DFT results

1. bare, unpassivated (0001) surface of the α polymorph of Al2O3, C atom (in C3H9OSi; bonded to 3 H and O) of reacted SiMe3(OMe) (split into C3H9OSi (on Al and O) and CH3 (on Al)), θ = 0.73 nm⁻²: PBEsol ΔSCF on r²SCAN+rVV10 geometries (remark: not checked against measurements; other products may be lower) core-level C 1s binding-energy shift (relative to C bonded to 3 H and O in gaseous SiMe3(OMe)) 0.06 eV
2. TiSi2(001) (Strukturbericht C54, clean surface), C atom (in C3H9Si; bonded to 3 H and Si; one of 2 alike) of reacted SiHMe3 (split into C3H9Si (on Si and Ti) and H (on Si and Ti)), θ = 0.64 nm⁻²: RPBE ΔSCF on r²SCAN+rVV10 geometries (remark: not checked against measurements; the thin slab distorts; the surface is metastable, as it has a lower form; other products may be lower) core-level C 1s binding-energy shift (relative to C bonded to 3 H and Si in gaseous SiHMe3, after adding the adsorbate-free surface's work function) -1.78 eV
3. TMS-functionalized α-cristobalite SiO2(101) with 2.4 O-TMS and 2.4 OH per nm², C atom (in CHF2; bonded to H and 2 F, and to C of the surface) of reacted CF2 (turned into CHF2 (with H from the slab, on C)), θ = 0.61 nm⁻²: PBEsol ΔSCF on r²SCAN+rVV10 geometries (remark: not checked against measurements; one of several forms of this termination; other products may be lower) core-level C 1s binding-energy shift (relative to C bonded to 2 F in gaseous CF2) -3.37 eV
4. hydroxylated m-HfO2(-111) with terminal and bridging OH coverages of 2.3 and 2.3 nm⁻², C atom (bonded to H, O and 2 C) of intact adsorbed iPrOH, θ = 0.76 nm⁻²: HSE06 ΔSCF on r²SCAN+rVV10 geometries (remark: not checked against measurements) core-level C 1s binding-energy shift (relative to C bonded to H, O and 2 C in gaseous iPrOH) -0.55 eV
5. O-precovered Ru(0001) (0.25 ML, hcp sites, 2×2), C atom (bonded to 3 H and N; one of 2 alike) of intact adsorbed SiMe3(NMe2), θ = 0.99 nm⁻²: RPBE ΔSCF on r²SCAN+rVV10 geometries (remark: not checked against measurements) core-level C 1s binding-energy shift (relative to C bonded to 3 H and N in gaseous SiMe3(NMe2), after adding the adsorbate-free surface's work function) -0.84 eV
6. Mo(110) with half a monolayer of O adsorbed at three-fold hollows in a (2×1) pattern, C atom (in CH3; bonded to 3 H, and to 2 Mo of the surface) of reacted InMe3 (split into CH3In (on Mo) and 2 × CH3 (on Mo)), θ = 0.89 nm⁻²: RPBE ΔSCF on r²SCAN+rVV10 geometries (remark: not checked against measurements; other products may be lower) core-level C 1s binding-energy shift (relative to C bonded to 3 H and In in gaseous InMe3, after adding the adsorbate-free surface's work function) -0.89 eV
7. β-Si3N4(0001) with 6.0 NH2 and 6.0 NH per nm², C atom (bonded to 3 H and Al) of intact adsorbed AlMeCl2, coverage 0.67 per nm²: PBEsol ΔSCF on r²SCAN+rVV10 geometries (remark: not checked against measurements) core-level C 1s binding-energy shift (relative to C bonded to 3 H and Al in gaseous AlMeCl2) -2.97 eV
8. adsorbate-free Ir (111) facet, C atom (bonded to 2 H, O and C) of intact adsorbed EtOH, θ = 0.98 nm⁻²: r²SCAN ΔSCF on r²SCAN+rVV10 geometries (remark: not checked against measurements) core-level C 1s binding-energy shift (relative to C bonded to 2 H, O and C in gaseous EtOH, after adding the adsorbate-free surface's work function) -0.76 eV, initial-state part of the C 1s shift (relative to C bonded to 2 H, O and C in gaseous EtOH, after adding the adsorbate-free surface's work function) 1.69 eV, final-state (screening) part of the C 1s shift (relative to C bonded to 2 H, O and C in gaseous EtOH, after adding the adsorbate-free surface's work function) -2.45 eV
9. 4H-SiC (P63mc), N on C's site next to a vacancy of Si, 4H polytype, charge -3, on the Si site with 4 C at 1.88 to 1.89 Å and the C site with 4 Si at 1.88 to 1.90 Å, atom: C with 3 Si at 1.77 to 1.78 Å, 2.1 Å from the defect: PBEsol ΔSCF on r²SCAN geometries (remark: such values missed their lab check) core-level C 1s binding-energy shift (relative to the same site in the perfect crystal) -2.87 eV, core-level C 1s binding-energy shift (relative to the mean over C's sites in the perfect crystal) -2.89 eV
10. bare Si(100), with buckled dimers (p(2×2)), C atom (bonded to 3 H and N; one of 8 alike) of intact adsorbed Zr(NMe2)4, coverage 0.85 per nm²: PBEsol ΔSCF on r²SCAN+rVV10 geometries (remark: not checked against measurements) core-level C 1s binding-energy shift (relative to C bonded to 3 H and N in gaseous Zr(NMe2)4) 0.09 eV
11. clean m-ZrO2(-111), C atom (bonded to O and Mo, and to O of the surface) of intact adsorbed Mo(CO)6, θ = 0.75 nm⁻²: PBEsol ΔSCF on r²SCAN+rVV10 geometries (remark: not checked against measurements) core-level C 1s binding-energy shift (relative to C bonded to O and Mo in gaseous hexacarbonylmolybdenum) -1.41 eV
12. bare CoSi2(111), ending in a Si-Co-Si trilayer, C atom (in CF2; bonded to 2 F, and to Si and Co of the surface) of reacted CF3 (split into CF2 (on Co and Si) and F (on Si)), coverage 0.91 per nm²: RPBE ΔSCF on r²SCAN+rVV10 geometries (remark: not checked against measurements; other products may be lower) core-level C 1s binding-energy shift (relative to C bonded to 4 H in gaseous CH4, after adding the adsorbate-free surface's work function) 0.75 eV
13. unpassivated germanium (100) in the p(2×2) tilted-dimer structure, C atom (in C2H5Zn; bonded to 3 H and C) of reacted ZnEt2 (split into C2H5Zn (on Ge) and C2H5 (on Ge)), θ = 0.78 nm⁻²: r²SCAN ΔSCF on r²SCAN+rVV10 geometries (remark: not checked against measurements; other products may be lower) core-level C 1s binding-energy shift (relative to C bonded to 3 H and C in gaseous ZnEt2) -1.28 eV, initial-state part of the C 1s shift (relative to C bonded to 3 H and C in gaseous ZnEt2) 0.44 eV, final-state (screening) part of the C 1s shift (relative to C bonded to 3 H and C in gaseous ZnEt2) -1.72 eV
14. adsorbate-free Rh (111) facet, C atom (in CO; bonded to O, and to 3 Rh of the surface) of reacted Co(CO)3(NO) (split into C2CoNO3 (on Rh) and CO (on Rh)), θ = 1.01 nm⁻²: RPBE ΔSCF on r²SCAN+rVV10 geometries (remark: not checked against measurements; other products may be lower) core-level C 1s binding-energy shift (relative to C bonded to O and Co in gaseous Co(CO)3(NO), after adding the adsorbate-free surface's work function) -3.33 eV
15. nitrogen-containing SiO2 on the ±(0001) surfaces of 4H-SiC, C atom (bonded to 2 O at 1.37 to 1.39 Å and 2 Si at 1.90 to 1.92 Å; bonded to the added O; 0.5 Å into the 4H-SiC from the interface at the C face (000-1) of 4H-SiC) at interstitial O (charge 0; 0.5 Å into the 4H-SiC from the interface at the C face (000-1) of 4H-SiC) in a stack: PBEsol ΔSCF on HSE06 geometries (remark: atoms' shifts narrowly missed their lab check; one small model of the interface; a lower structure may be missing) core-level C 1s binding-energy shift (relative to the mean line inside the 4H-SiC without the defect) 3.67 eV, initial-state part of the C 1s shift (relative to the mean line inside the 4H-SiC without the defect) 3.01 eV, final-state (screening) part of the C 1s shift (relative to the mean line inside the 4H-SiC without the defect) 0.66 eV
16. bare Cu(111), C atom (in C2H6N; bonded to 3 H and N; one of 2 alike) of the adsorbed product of the step Ti(NMe2)4 → Ti(NMe2)3* + NMe2*, coverage 1.14 per nm²: RPBE ΔSCF on r²SCAN+rVV10 geometries (remark: not checked against measurements; the product may have lower forms) core-level C 1s binding-energy shift (relative to C bonded to 3 H and N in gaseous Ti(NMe2)4, after adding the adsorbate-free surface's work function) -1.05 eV
17. adsorbate-free W (110) facet, C atom (in C4H10Ga; bonded to 3 H and C; C-C 1.53 Å) of reacted GaEt3 (split into C4H10Ga (on W) and C2H5 (on W)), θ = 0.88 nm⁻²: PBEsol ΔSCF on r²SCAN+rVV10 geometries (remark: not checked against measurements; other products may be lower; a charge-transfer final state, so the main line may lie higher) core-level C 1s binding-energy shift (relative to C bonded to 3 H and C in gaseous GaEt3, after adding the adsorbate-free surface's work function) -0.77 eV